First-principles data

Task: estimate the HSE06+D3 result for TiAs2S6 [R3] (-0.75% biaxial strain in the (0001) plane).
Answer: volume per atom 24.1 Å³/atom